AlHCl* → AlCl* + H* on Ru(0001); rev-vdW-DF2 (remark: this method puts whole depositions too far uphill); ΔrE for separately adsorbed species: -0.08 eV
reaction MoCp(CO)(NO)* → MoCp(CO)* + NO* on Mo(321); rev-vdW-DF2 (remark: this method puts whole depositions too far uphill); ΔrE for separately adsorbed species: -0.29 eV